Compound  Space group  Theory  E_f [eV per atom]
Cr2 Na2 O8 Pd1  P-1, triclinic  DFT (r2SCAN)  -1.74
MnPd4CuGa2  P4/mmm  DFT (r2SCAN)  -0.53
Na1 P3 Zn4  R-3m, rhombohedral  DFT (r2SCAN)  -0.39
Cu1 S6 Tl2  C2/c, monoclinic  r²SCAN+rVV10  -0.12